Calculated properties

Crystal	Case	Theory	Remark	Result
Ir(acac)(ads) + H(ads) → Ir(ads) + Hacac(ads) on Ir(100)	Hacac: acetylacetone (enol), acac: acetylacetonate	harmonic transition-state theory on optB88-vdW//rev-vdW-DF2	the same calculation in rev-vdW-DF2 missed its lab check on barriers; the saddle is only one stage's, and another may be higher; DFT didn't follow the whole path	log₁₀(k1/s⁻¹), forward step, per site with θ = 1 for each adsorbed reactant, T = 200 °C -2.0; log₁₀(k1/s⁻¹), forward step, per site with θ = 1 for each adsorbed reactant, T = 300 °C 0.8; log₁₀(k1/s⁻¹), forward step, per site with θ = 1 for each adsorbed reactant, T = 400 °C 2.8; base-10 logarithm of the per-site reverse rate constant in s⁻¹ at 300 °C and unit coverages 4.0
acac loss from adsorbed Ru(acac)2(CO)2, giving Ru(acac)(CO)2* and acac*, over Ru(10-15) at a precoverage of 5.9 CO per nm²	1.69 nm² cell, acac: acetylacetonate	harmonic transition-state theory on r2SCAN+rVV10//rev-vdW-DF2	the same calculation in rev-vdW-DF2 missed its lab check on clean surfaces' barriers; DFT didn't follow the whole path; may be too fast, as any rise to the separated fragments isn't counted	base-10 logarithm of the forward reaction rate constant in s⁻¹ at 200 °C -0.8; base-10 logarithm of the forward reaction rate constant in s⁻¹ at 300 °C 2.0; base-10 logarithm of the forward reaction rate constant in s⁻¹ at 400 °C 3.9
the reaction Mo((CH3)3CN)2(N(CH3)2)2* → Mo(CH3C(CH2)(CH3)N)((CH3)3CN)(N(CH3)2)2* + H* on Si-terminated tetragonal MoSi2(112) precovered with 4.8 CH3 per nm²	1.65 nm² cell	harmonic transition-state theory on r2SCAN+rVV10//rev-vdW-DF2	the same calculation in rev-vdW-DF2 missed its lab check on clean surfaces' barriers; the surface itself rearranges; the layer rearranges into a higher form than its reference, and a lower one may exist; may be too fast, as any rise to the separated fragments isn't counted	base-10 logarithm of the forward reaction rate constant in s⁻¹ at 200 °C -13.4; base-10 logarithm of the forward reaction rate constant in s⁻¹ at 300 °C -9.8; base-10 logarithm of the forward reaction rate constant in s⁻¹ at 400 °C -7.3; common logarithm of the reaction probability per surface collision from the gas phase at 300 °C, layer blocking not included -23.3
reaction Rh(EtCp)(cod)* + O* → Rh(cyclo[CH2CH2CHCHCH2CHCHCH])(EtCp)* + OH* on Rh(211) precovered with 7.9 O per nm²	1.78 nm² cell, cod: 1,5-cyclooctadiene	harmonic transition-state theory on optB88-vdW//rev-vdW-DF2	the same calculation in rev-vdW-DF2 missed its lab check on clean surfaces' barriers; the layer rearranges into a higher form than its reference, and a lower one may exist; may be too fast, as any rise to the separated fragments isn't counted	log₁₀(k1/s⁻¹), forward step, per site with θ = 1 for each adsorbed reactant, T = 200 °C -0.5; log₁₀(k1/s⁻¹), forward step, per site with θ = 1 for each adsorbed reactant, T = 300 °C 1.7; log₁₀(k1/s⁻¹), forward step, per site with θ = 1 for each adsorbed reactant, T = 400 °C 3.3
elementary step CH3CH(CH3)OH* → CH3CH(CH3)O* + H* on Cl-covered Mo(110) with 8.0 preadsorbed Cl atoms per nm²	A = 1.12 nm²	harmonic transition-state theory on rev-vdW-DF2	this method missed its lab check on clean surfaces' barriers; the layer rearranges into a higher form than its reference, and a lower one may exist; may be too fast, as any rise to the separated fragments isn't counted	base-10 logarithm of the forward reaction rate constant in s⁻¹ at 200 °C 7.4; base-10 logarithm of the forward reaction rate constant in s⁻¹ at 300 °C 8.4; base-10 logarithm of the forward reaction rate constant in s⁻¹ at 400 °C 9.1
the reaction Si3H8* → SiH3SiH2SiH2* + H* on Si-terminated CoSi2(111) precovered with 6.3 CH2CHCH2 per nm²	1.12 nm² cell	harmonic transition-state theory on optB88-vdW//rev-vdW-DF2	the same calculation in rev-vdW-DF2 missed its lab check on clean surfaces' barriers; the surface itself rearranges; the barrier may be too high, as the path starts above the reactants' lowest state; the layer rearranges into a higher form than its reference, and a lower one may exist; the search may have missed a lower arrangement of the layer; a lower path may have been missed; only an estimate, as no saddle converged	base-10 logarithm of the forward reaction rate constant in s⁻¹ at 200 °C -3.4; base-10 logarithm of the forward reaction rate constant in s⁻¹ at 300 °C -0.8; base-10 logarithm of the forward reaction rate constant in s⁻¹ at 400 °C 0.9
the reaction CO* → C* + O* on Si/Ti-terminated C54-TiSi2(131) (axes a < b < c)	-	harmonic transition-state theory on optB88-vdW//rev-vdW-DF2	the same calculation in rev-vdW-DF2 missed its lab check on barriers	base-10 logarithm of the forward reaction rate constant in s⁻¹ at 200 °C 3.8; base-10 logarithm of the forward reaction rate constant in s⁻¹ at 300 °C 5.4; base-10 logarithm of the forward reaction rate constant in s⁻¹ at 400 °C 6.5; log10 of the reactive sticking coefficient at 300 °C 0.0
the reaction AlH3(N(CH3)3)* → AlH3* + N(CH3)3* on Al/Ni-terminated NiAl(110) precovered with 0.6 iPr-amd per nm²	1.64 nm² cell, iPr-amd: N,N'-diisopropylacetamidinate	harmonic transition-state theory on r2SCAN+rVV10//rev-vdW-DF2	the same calculation in rev-vdW-DF2 missed its lab check on clean surfaces' barriers; only an estimate, as no saddle converged; may be too fast, as any rise to the separated fragments isn't counted	base-10 logarithm of the forward reaction rate constant in s⁻¹ at 200 °C 4.6; base-10 logarithm of the forward reaction rate constant in s⁻¹ at 300 °C 6.1; base-10 logarithm of the forward reaction rate constant in s⁻¹ at 400 °C 7.1; common logarithm of the reaction probability per surface collision from the gas phase at 300 °C, layer blocking not included 0.0
the reaction Ni(dmap)2* → Ni(CH3N(CH3)CHCH(CH3)O)(dmap)* + H* on Ni/Si-terminated NiSi(111) precovered with 3.9 CH3 per nm²	1.54 nm² cell, dmap: 1-dimethylamino-2-propoxide	harmonic transition-state theory on optB88-vdW//rev-vdW-DF2	the same calculation in rev-vdW-DF2 missed its lab check on clean surfaces' barriers; a bond is so stretched that an adsorbate may be little more than its pieces; the layer rearranges into a higher form than its reference, and a lower one may exist; may be too fast, as any rise to the separated fragments isn't counted	base-10 logarithm of the forward reaction rate constant in s⁻¹ at 200 °C -7.4; base-10 logarithm of the forward reaction rate constant in s⁻¹ at 300 °C -3.7; base-10 logarithm of the forward reaction rate constant in s⁻¹ at 400 °C -1.1
Mo((CH3)3CN)2(NH2)(ads) → Mo((CH3)3CN)2(ads) + NH2(ads) on the Mo/N-terminated β-Mo2N(001) surface	-	harmonic transition-state theory on rev-vdW-DF2	this method missed its lab check on barriers; the program warned about an electronic state	base-10 logarithm of the forward reaction rate constant in s⁻¹ at 200 °C 8.1; base-10 logarithm of the forward reaction rate constant in s⁻¹ at 300 °C 9.2; base-10 logarithm of the forward reaction rate constant in s⁻¹ at 400 °C 9.9; base-10 logarithm of the per-site reverse rate constant in s⁻¹ at 300 °C and unit coverages 6.9